Relaxed structures from a DFT study of randomly placed I atoms on Rh sites in Rh (Fm-3m); 2.9 per 100 lattice sites

They can include metastable forms, forms that only their symmetry keeps from distorting, and reference structures, such as a clean host or a free molecule. Many lattices were held, and may come from another functional. Learned potentials proposed many of the starting structures, and made any amorphous part.

A periodic cell (6 I and 202 Rh atoms), relaxed in PBEsol with the lattice free:
208
Lattice="3.7977 -9.4999 9.4933 3.7937 -7.6009 -11.3914 13.2743 5.6952 0.0024" pbc="T T T"
Rh 5.626 -7.552 -9.465
Rh 11.415 -5.676 -9.472
Rh 9.503 -3.764 -9.468
Rh 17.079 -3.764 -9.471
Rh 13.243 -3.742 -9.48
Rh 15.168 -1.886 -9.482
Rh 7.585 -5.625 -9.402
Rh 3.782 -7.593 -7.576
Rh 11.399 -7.607 -7.551
Rh 5.704 -5.682 -7.597
Rh 9.507 -5.689 -7.572
Rh 7.602 -3.772 -7.576
Rh 11.384 -3.787 -7.579
Rh 15.169 -3.774 -7.552
Rh 13.27 -1.889 -7.587
Rh 15.166 0.008 -7.589
Rh 5.65 -9.495 -7.536
Rh 9.532 -9.501 -7.533
Rh 7.596 -7.563 -7.548
Rh 13.234 -5.704 -7.532
Rh 17.102 -5.729 -7.532
Rh 3.844 -5.709 -5.761
Rh 5.697 -11.413 -5.66
Rh 9.492 -11.406 -5.683
Rh 7.593 -9.498 -5.687
Rh 11.4 -9.503 -5.669
Rh 5.698 -7.607 -5.691
Rh 9.49 -7.6 -5.677
Rh 13.276 -7.609 -5.67
Rh 17.071 -7.612 -5.674
Rh 7.596 -5.694 -5.682
Rh 11.368 -5.705 -5.665
Rh 15.171 -5.71 -5.679
Rh 5.706 -3.799 -5.717
Rh 9.493 -3.804 -5.694
Rh 13.265 -3.809 -5.686
Rh 17.062 -3.812 -5.662
Rh 7.614 -1.911 -5.735
Rh 11.374 -1.906 -5.701
Rh 15.167 -1.918 -5.705
Rh 13.224 0.007 -5.739
Rh 3.832 -3.843 -3.883
Rh 5.751 -1.891 -3.861
Rh 7.619 -0.042 -3.881
Rh 9.478 -13.274 -3.803
Rh 7.588 -11.393 -3.795
Rh 11.37 -11.377 -3.79
Rh 15.182 -11.381 -3.792
Rh 5.709 -9.52 -3.791
Rh 9.491 -9.504 -3.793
Rh 13.28 -9.499 -3.787
Rh 17.073 -9.49 -3.787
Rh 3.842 -7.648 -3.788
Rh 7.595 -7.614 -3.796
Rh 11.383 -7.608 -3.783
Rh 15.174 -7.603 -3.788
Rh 18.965 -7.602 -3.784
Rh 5.708 -5.721 -3.808
Rh 9.49 -5.714 -3.795
Rh 13.277 -5.71 -3.789
Rh 17.067 -5.709 -3.784
Rh 7.6 -3.822 -3.815
Rh 11.362 -3.831 -3.794
Rh 15.168 -3.812 -3.791
Rh 13.223 -1.961 -3.798
Rh 9.492 -1.92 -3.81
Rh 11.378 -0.015 -3.806
I 15.154 -0.03 -3.798
Rh 13.2 1.934 -3.816
I 3.772 -2.104 -2.016
Rh 9.415 -15.116 -1.898
Rh 7.571 -13.257 -1.893
Rh 11.384 -13.263 -1.891
Rh 15.2 -13.197 -1.853
Rh 5.688 -11.394 -1.894
Rh 9.487 -11.393 -1.896
Rh 13.277 -11.381 -1.889
Rh 17.085 -11.362 -1.892
Rh 20.848 -11.37 -1.895
Rh 7.595 -9.504 -1.897
Rh 11.384 -9.496 -1.889
Rh 15.179 -9.488 -1.896
Rh 18.966 -9.479 -1.889
Rh 5.706 -7.622 -1.893
Rh 9.489 -7.615 -1.897
Rh 13.279 -7.6 -1.895
Rh 17.07 -7.594 -1.891
Rh 3.844 -5.745 -1.873
Rh 7.613 -5.746 -1.904
Rh 11.38 -5.719 -1.896
Rh 15.17 -5.705 -1.895
Rh 5.768 -3.864 -1.894
Rh 1.827 -3.839 -1.878
Rh 9.48 -3.828 -1.9
Rh 13.268 -3.828 -1.893
Rh 17.074 -3.818 -1.891
Rh 11.373 -1.968 -1.908
Rh 15.162 -1.962 -1.859
Rh 7.613 -1.914 -1.926
Rh 9.522 -0.059 -1.91
Rh 5.741 -0.023 -1.935
Rh 13.196 -0.044 -1.865
Rh 11.357 1.903 -1.897
Rh 13.24 3.813 -1.92
Rh 7.569 -15.159 0.011
Rh 9.479 -13.266 0.009
Rh 7.59 -11.387 0.002
Rh 11.388 -11.39 0.005
Rh 15.171 -11.348 0.024
Rh 5.693 -9.503 -0.002
Rh 9.492 -9.504 -0.001
Rh 13.281 -9.492 0
Rh 17.08 -9.484 0.005
Rh 3.799 -7.62 0.005
Rh 7.598 -7.62 -0.002
Rh 11.385 -7.609 -0.004
Rh 15.172 -7.596 -0.006
Rh 18.967 -7.587 0.008
Rh 5.72 -5.741 0.014
Rh 9.492 -5.721 -0.004
Rh 13.274 -5.713 0.001
Rh 17.068 -5.703 -0.006
Rh 3.796 -3.901 0.016
Rh 7.621 -3.852 0
Rh 11.372 -3.827 0.002
Rh 15.166 -3.83 0.013
Rh 1.772 -1.892 0.004
Rh 5.82 -1.94 0.011
Rh 9.477 -1.939 0
Rh 13.261 -1.944 0.003
Rh 11.353 -0.077 -0.017
Rh 15.153 -0.052 -0.004
Rh 7.611 -0.047 0.045
I 3.809 0.321 -0.014
Rh 9.485 1.906 0.005
Rh 13.244 1.863 -0.017
Rh 5.756 1.989 0.041
Rh 11.376 3.864 -0.039
Rh 7.593 -13.282 1.891
Rh 5.688 -11.372 1.876
Rh 9.491 -11.391 1.895
Rh 13.289 -11.392 1.903
Rh 7.595 -9.499 1.889
Rh 11.387 -9.493 1.893
Rh 15.162 -9.489 1.879
Rh 5.692 -7.613 1.898
Rh 9.497 -7.607 1.893
Rh 13.276 -7.596 1.891
Rh 17.062 -7.589 1.885
Rh 3.785 -5.742 1.916
Rh 7.613 -5.74 1.898
Rh 11.383 -5.708 1.894
Rh 15.166 -5.699 1.887
Rh 1.822 -3.868 1.894
Rh 5.756 -3.873 1.902
Rh 9.49 -3.818 1.9
Rh 13.27 -3.813 1.899
Rh 17.063 -3.803 1.893
Rh 7.598 -1.945 1.939
Rh 11.37 -1.924 1.907
Rh 15.178 -1.938 1.9
Rh 9.454 -0.054 1.917
Rh 13.287 -0.093 1.904
Rh 5.779 0.019 1.947
I 3.79 -2.085 2.019
I 11.379 1.904 1.953
Rh 5.68 -13.255 3.73
Rh 7.596 -11.385 3.775
Rh 5.681 -9.497 3.778
Rh 9.494 -9.496 3.772
Rh 13.3 -9.496 3.779
Rh 3.792 -7.6 3.794
Rh 7.579 -7.594 3.765
Rh 11.39 -7.596 3.787
Rh 15.175 -7.591 3.762
Rh 5.696 -5.715 3.803
Rh 9.489 -5.693 3.782
Rh 13.279 -5.693 3.783
Rh 17.044 -5.695 3.768
Rh 7.599 -3.815 3.806
Rh 11.382 -3.786 3.783
Rh 15.167 -3.801 3.794
Rh 9.478 -1.914 3.817
Rh 13.276 -1.915 3.808
Rh 15.163 -0.034 3.82
Rh 3.787 -3.88 3.873
Rh 11.376 -0.055 3.855
Rh 5.638 -11.391 5.635
Rh 7.584 -9.464 5.639
Rh 9.461 -7.585 5.628
Rh 13.321 -7.597 5.647
Rh 11.386 -5.649 5.647
Rh 5.686 -7.591 5.679
Rh 3.795 -5.719 5.716
Rh 7.588 -5.672 5.672
Rh 15.161 -5.669 5.687
Rh 9.487 -3.791 5.692
Rh 13.281 -3.791 5.689
Rh 17.05 -3.787 5.667
Rh 11.383 -1.918 5.721
Rh 15.167 -1.9 5.7
Rh 7.597 -7.524 7.512
Rh 5.611 -9.464 7.558
Rh 3.774 -7.567 7.593
I 11.39 -7.585 7.56
Rh 9.463 -5.622 7.586
Rh 13.308 -5.643 7.593
Rh 15.184 -3.752 7.58

A periodic cell (6 I and 202 Rh atoms), relaxed in PBEsol with the lattice free:
208
Lattice="3.7913 -7.5889 -11.3931 -11.3893 3.7974 -7.6023 7.5885 11.3864 -3.7977" pbc="T T T"
Rh -3.8 1.904 -20.883
Rh -1.931 3.818 -20.883
Rh -0.022 5.704 -20.878
Rh -5.722 -1.875 -18.989
Rh -3.808 0.005 -18.982
Rh -1.932 1.904 -18.97
Rh -3.81 3.796 -18.994
Rh -0.025 3.799 -18.982
Rh -1.917 5.692 -18.999
Rh 1.864 5.705 -18.96
Rh -0.025 7.593 -19.001
Rh -5.716 -3.788 -17.086
Rh -7.606 -1.899 -17.1
Rh -3.817 -1.887 -17.081
Rh -5.708 0.004 -17.095
Rh -1.925 0 -17.061
Rh 1.899 0.011 -17.07
Rh -3.807 1.897 -17.1
Rh -0.023 1.904 -17.085
Rh 3.805 1.907 -17.069
Rh -1.919 3.794 -17.1
Rh 1.891 3.795 -17.086
Rh 5.692 3.798 -17.08
Rh -3.818 5.686 -17.11
Rh -0.027 5.684 -17.114
Rh 3.803 5.695 -17.097
Rh -1.94 7.588 -17.13
Rh 1.878 7.578 -17.11
Rh -0.039 9.488 -17.13
Rh -0.075 7.568 -15.273
Rh 1.853 9.48 -15.297
Rh -1.892 -5.691 -15.183
Rh -3.808 -3.799 -15.197
Rh 0 -3.778 -15.165
Rh -5.715 -1.9 -15.208
Rh -1.897 -1.88 -15.18
Rh 1.901 -1.881 -15.174
Rh -7.624 0.001 -15.232
Rh -3.811 0.005 -15.2
Rh 0.019 0.011 -15.206
Rh 3.8 0.006 -15.182
Rh -5.712 1.903 -15.224
Rh -1.906 1.908 -15.203
Rh 1.899 1.904 -15.194
Rh 5.693 1.903 -15.182
Rh -3.822 3.809 -15.23
Rh -0.011 3.787 -15.21
Rh 3.802 3.793 -15.196
Rh 7.589 3.794 -15.183
Rh 11.374 3.798 -15.182
Rh -1.921 5.67 -15.234
Rh 1.89 5.651 -15.244
Rh 5.701 5.686 -15.198
Rh -3.818 7.578 -15.222
Rh 3.835 7.594 -15.246
Rh -1.924 9.491 -15.228
Rh -3.795 -1.929 -13.356
Rh -5.753 0.025 -13.379
Rh -1.911 7.534 -13.356
Rh -3.866 9.482 -13.365
Rh -0.017 9.506 -13.358
Rh -1.928 11.469 -13.382
Rh -0.016 -5.691 -13.266
Rh -1.88 -3.795 -13.316
Rh 1.896 -3.781 -13.276
Rh 0.013 -1.89 -13.295
Rh 3.797 -1.872 -13.271
Rh -1.858 0.006 -13.339
Rh 1.899 0.01 -13.293
Rh 5.695 0.005 -13.289
Rh -7.601 1.898 -13.326
Rh -3.812 1.939 -13.349
Rh 0.011 1.909 -13.307
Rh 3.799 1.9 -13.297
Rh 7.583 1.9 -13.284
Rh -5.719 3.803 -13.322
Rh -1.917 3.775 -13.334
Rh 1.904 3.798 -13.307
Rh 5.707 3.782 -13.295
Rh 9.48 3.798 -13.289
Rh -0.04 5.645 -13.319
Rh -3.82 5.68 -13.32
Rh 3.836 5.655 -13.3
Rh 7.583 5.688 -13.297
Rh -5.725 7.582 -13.322
I 1.906 7.605 -13.317
Rh 5.693 7.575 -13.292
I -1.945 9.612 -11.577
Rh -1.912 5.645 -11.451
Rh 1.889 -5.691 -11.391
Rh 0.015 -3.809 -11.392
Rh 3.794 -3.791 -11.39
Rh -1.842 -1.935 -11.407
Rh 1.897 -1.894 -11.398
Rh 5.691 -1.895 -11.389
Rh -7.61 0.011 -11.446
I -3.808 0.004 -11.399
Rh 0.003 0.009 -11.403
Rh 3.795 -0.001 -11.405
Rh -9.509 1.92 -11.439
Rh -5.752 1.944 -11.415
Rh -1.836 1.947 -11.42
Rh 1.904 1.9 -11.404
Rh 5.688 1.899 -11.4
Rh -7.623 3.818 -11.413
Rh -3.811 3.794 -11.428
Rh 0.026 3.802 -11.404
Rh 3.807 3.787 -11.403
Rh 7.583 3.794 -11.398
Rh 1.923 5.629 -11.363
Rh -5.73 5.693 -11.43
Rh 5.7 5.682 -11.395
Rh 9.469 5.694 -11.407
Rh -3.874 7.566 -11.433
Rh 0.02 7.564 -11.378
Rh 7.586 7.588 -11.402
Rh -5.703 9.492 -11.39
Rh -3.855 11.443 -11.387
Rh -0.013 11.412 -11.359
Rh -1.907 13.291 -11.383
Rh 3.84 7.576 -11.336
Rh 1.89 9.54 -11.339
Rh -7.654 1.919 -9.552
Rh 1.898 -3.798 -9.5
Rh -3.752 -1.913 -9.468
Rh 0.01 -1.923 -9.516
Rh 3.789 -1.893 -9.509
Rh -5.735 -0.03 -9.512
Rh -1.829 0.004 -9.472
Rh 1.904 -0.003 -9.512
Rh 5.681 -0.001 -9.507
Rh -3.763 1.946 -9.528
Rh 0.014 1.908 -9.497
Rh 3.816 1.891 -9.527
Rh -9.503 3.804 -9.489
Rh -5.737 3.828 -9.538
Rh -1.888 3.813 -9.508
Rh 1.934 3.765 -9.489
Rh 5.692 3.79 -9.506
Rh -7.595 5.708 -9.479
Rh -3.85 5.652 -9.516
Rh 0.058 5.658 -9.506
Rh 3.808 5.687 -9.492
Rh 7.581 5.691 -9.504
Rh -5.707 7.586 -9.494
Rh 1.914 7.591 -9.491
Rh 5.71 7.593 -9.481
Rh -3.875 9.516 -9.466
Rh 3.794 9.474 -9.474
Rh 0.062 9.516 -9.434
Rh -1.915 11.415 -9.439
Rh 1.921 11.38 -9.413
Rh -0.046 13.299 -9.432
I -1.915 7.441 -9.32
Rh -1.868 -1.921 -7.592
Rh 1.898 -1.902 -7.617
Rh -3.748 -0.038 -7.596
Rh 0.02 -0.041 -7.626
Rh 3.797 -0.003 -7.617
I -5.651 1.921 -7.601
Rh -1.923 1.91 -7.622
Rh 1.951 1.9 -7.647
Rh 5.679 1.893 -7.611
Rh -7.647 3.837 -7.587
Rh -3.768 3.85 -7.572
Rh 0.024 3.823 -7.62
Rh 3.807 3.801 -7.603
Rh -5.72 5.686 -7.59
Rh 1.921 5.69 -7.59
Rh 5.673 5.689 -7.622
Rh 3.803 7.586 -7.588
Rh 7.566 7.602 -7.617
Rh 5.684 9.488 -7.581
Rh -0.002 11.393 -7.569
Rh 3.806 11.378 -7.562
Rh -1.871 5.648 -7.509
Rh -3.862 7.595 -7.539
Rh 0.063 7.59 -7.525
Rh -1.9 9.534 -7.544
Rh 1.921 9.473 -7.547
Rh 1.886 -3.795 -5.714
Rh 0.005 -1.893 -5.697
Rh -1.923 -0.047 -5.684
Rh 1.927 -0.028 -5.719
I 0.001 1.906 -5.694
Rh 3.783 1.9 -5.708
Rh 1.949 3.841 -5.686
Rh -3.816 5.712 -5.673
Rh 0.03 5.687 -5.664
Rh 3.817 5.709 -5.691
Rh 1.928 7.591 -5.662
Rh 5.679 7.595 -5.695
Rh 3.8 9.487 -5.683
Rh 7.573 9.491 -5.684
Rh 5.689 11.381 -5.675
Rh -3.74 1.895 -5.637
Rh -5.698 3.837 -5.648
Rh -1.924 3.825 -5.644
Rh -0.007 -0.028 -3.75
Rh 1.936 1.905 -3.751
Rh 3.799 3.806 -3.786
Rh 1.915 5.705 -3.778
Rh 3.801 7.595 -3.786
Rh 5.673 9.51 -3.787
Rh -1.917 1.898 -3.714
Rh 0.013 3.845 -3.734
Rh -0.002 1.901 -1.889
Rh 1.904 3.807 -1.88

A periodic cell (6 I and 202 Rh atoms), relaxed in PBEsol with the lattice free:
208
Lattice="-0.0032 7.5899 11.3927 -0.0041 -11.3842 7.5945 15.1883 0.0017 -0.0055" pbc="T T T"
I 3.953 -1.907 1.745
Rh 0 -1.898 1.803
Rh 13.273 0.051 1.849
Rh 7.609 -1.896 1.9
Rh 11.333 -1.896 1.854
Rh 9.481 0.008 1.893
Rh 1.876 0.084 1.867
Rh 5.76 0.05 1.901
Rh 5.741 -5.698 3.798
Rh 9.468 -5.705 3.806
Rh 13.236 -5.651 3.849
Rh -0.002 -3.907 3.8
Rh 3.843 -3.874 3.829
Rh 7.603 -3.804 3.803
Rh 11.329 -3.829 3.801
Rh 5.744 -1.893 3.843
Rh 9.486 -1.891 3.8
I 13.25 -1.895 3.78
Rh 7.608 0.014 3.803
Rh 11.336 0.05 3.802
Rh 3.834 0.077 3.822
Rh 15.172 0.127 3.792
Rh 1.918 1.924 3.804
Rh 5.739 1.904 3.803
Rh 9.477 1.919 3.797
Rh 13.234 1.903 3.798
I 1.738 -1.893 3.97
Rh 5.717 -7.585 5.701
Rh 9.468 -7.596 5.71
Rh 13.262 -7.587 5.703
Rh 3.819 -5.702 5.73
Rh 7.598 -5.692 5.707
Rh 11.36 -5.691 5.715
Rh 15.177 -5.695 5.727
Rh 5.715 -3.798 5.705
Rh 9.476 -3.796 5.704
Rh 3.854 -1.897 5.731
Rh 7.611 -1.894 5.708
Rh 11.33 -1.893 5.743
Rh 5.713 0.007 5.704
Rh 9.481 0.01 5.703
Rh 3.817 1.913 5.723
Rh 7.601 1.9 5.703
Rh 11.371 1.907 5.709
Rh 15.173 1.916 5.719
Rh 1.898 3.761 5.744
Rh 5.716 3.797 5.701
Rh 13.265 3.793 5.697
Rh 1.913 -7.545 5.765
Rh 1.913 -3.859 5.763
Rh 13.265 -3.821 5.772
Rh 15.144 -1.893 5.832
Rh 1.907 0.063 5.758
Rh 13.268 0.053 5.753
Rh 7.611 -11.371 7.582
Rh 11.363 -11.38 7.589
Rh 1.894 -9.483 7.555
Rh 5.726 -9.476 7.6
Rh 9.486 -9.482 7.592
Rh 13.25 -9.467 7.583
Rh 3.823 -7.587 7.597
Rh 7.601 -7.585 7.593
Rh 11.362 -7.588 7.592
Rh 15.166 -7.587 7.589
Rh 1.9 -5.694 7.647
Rh 5.724 -5.691 7.589
Rh 9.481 -5.692 7.6
Rh 13.249 -5.709 7.603
Rh 3.823 -3.797 7.604
Rh 7.598 -3.799 7.598
Rh 11.357 -3.798 7.607
Rh 15.175 -3.805 7.619
Rh 1.926 -1.882 7.607
Rh 5.718 -1.896 7.602
Rh 9.465 -1.897 7.612
Rh 13.248 -1.894 7.62
Rh 3.821 0.007 7.6
Rh 7.599 0.006 7.595
Rh 11.369 0.011 7.605
Rh 15.172 0.018 7.621
Rh 1.896 1.909 7.629
Rh 5.711 1.898 7.59
Rh 9.485 1.907 7.588
Rh 13.274 1.921 7.612
Rh 3.814 3.795 7.597
Rh 7.601 3.795 7.584
Rh 11.373 3.801 7.588
Rh 15.174 3.804 7.592
Rh 3.811 -9.485 9.48
Rh 7.614 -9.462 9.485
Rh 11.366 -9.476 9.479
Rh 15.156 -9.462 9.469
Rh 1.898 -7.632 9.452
Rh 5.711 -7.59 9.489
Rh 9.484 -7.579 9.494
Rh 13.265 -7.591 9.486
Rh 3.857 -5.69 9.467
Rh 7.592 -5.689 9.498
Rh 11.371 -5.698 9.496
Rh 15.133 -5.7 9.461
Rh 1.905 -3.761 9.459
Rh 5.713 -3.791 9.491
Rh 9.479 -3.802 9.495
Rh 13.264 -3.813 9.472
Rh 3.814 -1.895 9.485
Rh 7.591 -1.897 9.487
Rh 11.359 -1.901 9.485
Rh 15.182 -1.899 9.478
Rh 1.921 0.002 9.474
Rh 5.708 0.003 9.486
Rh 9.47 0.007 9.475
Rh 13.272 0.007 9.49
Rh 3.82 1.88 9.466
Rh 7.597 1.898 9.484
Rh 11.366 1.906 9.48
Rh 15.183 1.909 9.477
Rh 1.895 3.791 9.475
Rh 5.714 3.781 9.474
Rh 9.487 3.79 9.482
Rh 13.27 3.805 9.473
Rh 3.805 5.69 9.481
Rh 7.624 5.691 9.464
Rh 11.376 5.692 9.495
Rh 15.161 5.691 9.474
Rh 13.245 -1.925 11.326
Rh 0.036 -0.005 11.32
Rh 11.338 -0.002 11.344
Rh 1.905 1.896 11.341
Rh 13.273 1.924 11.318
Rh 3.809 3.742 11.322
Rh 1.873 5.684 11.335
Rh 5.779 5.695 11.31
Rh 3.847 -7.634 11.397
Rh 7.594 -7.587 11.396
Rh 11.375 -7.586 11.393
Rh 15.125 -7.636 11.397
I 1.896 -5.732 11.373
Rh 5.703 -5.696 11.391
Rh 9.484 -5.693 11.386
Rh 13.27 -5.692 11.388
Rh 3.857 -3.754 11.387
Rh 7.591 -3.791 11.39
Rh 11.37 -3.804 11.381
Rh 15.136 -3.77 11.374
Rh 1.91 -1.907 11.38
Rh 5.731 -1.88 11.373
Rh 9.479 -1.906 11.38
Rh 3.813 0.001 11.375
Rh 7.599 -0.004 11.385
Rh 5.711 1.887 11.374
Rh 9.482 1.898 11.378
Rh 7.606 3.783 11.373
Rh 11.365 3.796 11.377
Rh 15.18 3.793 11.359
Rh 9.47 5.694 11.363
Rh 13.261 5.691 11.373
Rh 15.172 -1.926 13.24
Rh 1.904 0.044 13.232
Rh 13.274 3.744 13.237
Rh 9.486 -7.584 13.287
Rh 3.851 -5.698 13.324
Rh 7.598 -5.687 13.281
Rh 11.374 -5.688 13.283
Rh 15.126 -5.698 13.318
Rh 1.91 -3.816 13.281
Rh 5.715 -3.794 13.288
Rh 9.47 -3.81 13.285
Rh 13.26 -3.798 13.281
Rh 3.85 -1.888 13.251
Rh 7.597 -1.9 13.291
Rh 11.336 -1.939 13.287
Rh 5.712 0.007 13.277
Rh 9.487 -0.008 13.284
I 13.294 0 13.299
Rh 0.012 1.909 13.259
Rh 3.814 1.896 13.273
Rh 7.618 1.877 13.277
Rh 11.33 1.926 13.275
Rh 1.896 3.744 13.256
Rh 5.754 3.743 13.287
Rh 9.462 3.806 13.279
Rh 1.895 -5.687 15.187
Rh 5.733 -5.707 15.205
Rh 9.491 -5.692 15.18
Rh 13.241 -5.707 15.202
Rh 3.85 -3.831 15.187
Rh 7.595 -3.794 15.181
Rh 11.368 -3.802 15.187
Rh 15.126 -3.842 15.186
I 1.886 -1.866 15.186
Rh 5.702 -1.89 15.181
Rh 9.48 -1.904 15.189
Rh 13.266 -1.947 15.226
Rh 3.849 0.049 15.183
Rh 7.595 -0.001 15.187
Rh 11.331 -0.004 15.232
Rh 15.179 0.048 15.235
Rh 1.928 1.88 15.192
Rh 1.888 -3.816 17.102
Rh 5.717 -3.785 17.072
Rh 9.485 -3.789 17.081
Rh 13.259 -3.808 17.103
Rh 3.851 -1.877 17.096
Rh 7.592 -1.898 17.08
Rh 11.366 -1.906 17.09
Rh 15.127 -1.899 17.125
Rh 3.803 -3.743 18.937
Rh 15.164 -3.788 18.97
